crystal, space group, system, theory, remark, result
tantalum molybdenum nitride TaMoN, "P4/nmm, no. 129", "indium-for-molybdenum substitution (In_{Mo}), 1 in 8", AM05, -, density of states N(E) averaged over approximately E_F ± 0.4 eV 0.344 states/eV per atom
TaS2, R-3m, "Ru substituting for Ta, 1 in 8", rVV10, -, density of states N(E) averaged over approximately E_F ± 0.4 eV 0.380 states/eV per atom
intermetallic Y10In3Sn3, "P-62m, no. 189", -, vdW-DF3-opt2, -, density of states N(E) averaged over approximately E_F ± 0.4 eV 0.926 states/eV per atom
MgCu4Bi, F-43m, -, optB88-vdW, doubtful, density of states N(E) averaged over approximately E_F ± 0.4 eV 0.339 states/eV per atom
WPd12, Im-3, -, SOGGA, -, density of states N(E) averaged over approximately E_F ± 0.4 eV 1.182 states/eV per atom
intermetallic ScPt2Zn, "P6_3/mmc, no. 194", "neutral scandium on the platinum site (Sc_{Pt}), 32-atom cell", HSE06 hybrid DFT, -, density of states N(E) averaged over approximately E_F ± 0.4 eV 0.368 states/eV per atom
intermetallic WRh, "P-1, no. 2", -, HSE06 hybrid DFT, -, density of states N(E) averaged over approximately E_F ± 0.4 eV 0.604 states/eV per atom
intermetallic Ni3Au4, "I4/mmm, no. 139", "neutral hydrogen interstitial (H_{i}), 35-atom cell", r2SCAN+rVV10, -, density of states N(E) averaged over approximately E_F ± 0.4 eV 0.760 states/eV per atom; degree of spin polarisation around E_F -49.79 %; total magnetization of the cell 8.24 μB; maximum spin magnetic moment on a single atom 0.763 μB